We ran DFT-r2SCAN on Nb$_{9}$B$_{2}$N$_{8}$(10-19) surface [P-6m2] and found that its surface energy is 2.79 J/m².